Simulation summary

When SiTe (R-3m) is calculated with r²SCAN+rVV10, the magnetic moment is 0.00 Bohr magnetons per atom.
When Mo₄Ta₅ (I4/mmm, no. 139) is calculated with r2SCAN, the magnetic moment is 0.00 Bohr magnetons per atom.
We ran r²SCAN+rVV10 on Mg3ZnTe4 (Pmn21) and found that its magnetic moment is 0.00 Bohr magnetons per atom.
When AsTe (Fm3̄m, no. 225) is calculated with r²SCANh, the magnetic moment is 0.00 Bohr magnetons per atom.
We ran r2SCAN on CoNi₂ (Immm, no. 71) and found that its magnetic moment is 1.09 Bohr magnetons per atom.
When HgSnSe (P21/m) is calculated with r²SCAN+rVV10, the magnetic moment is 0.00 Bohr magnetons per atom.
When CdHf₂N (P6₃/mmc, no. 194) is calculated with r2SCAN, the magnetic moment is 0.00 Bohr magnetons per atom.
We ran r²SCAN+rVV10 on PbSe₃ (P2₁/m, no. 11) and found that its magnetic moment is 0.00 Bohr magnetons per atom.
When CuLaPbS₃ (Pnma, no. 62) is calculated with r2SCAN, the magnetic moment is 0.00 Bohr magnetons per atom.
We ran r2SCAN on AgAlMg₂Se₄ (I4̄2m, no. 121) and found that its magnetic moment is 0.00 Bohr magnetons per atom.
We ran r²SCANh on beta-tantalum oxide nitride and found that its magnetic moment is 0.00 Bohr magnetons per atom.
When Rb2Zn2Mo3O12 (P21/c) is calculated with r²SCAN+U, the magnetic moment is 0.00 Bohr magnetons per atom.
When Ni5Cu7 (P-3m1) is calculated with r2SCAN (remark: the magnetic order is undecided), the magnetic moment is 0.29 Bohr magnetons per atom.
When silver metaniobate (C2/m, no. 12) is calculated with r2SCAN, the magnetic moment is 0.00 Bohr magnetons per atom.
When N₂NbRb (Pbca, no. 61) is calculated with r2SCAN, the magnetic moment is 0.00 Bohr magnetons per atom.
When BIn₁₅Sb₁₆ (Cm, no. 8) is calculated with r²SCAN+rVV10, the magnetic moment is 0.00 Bohr magnetons per atom.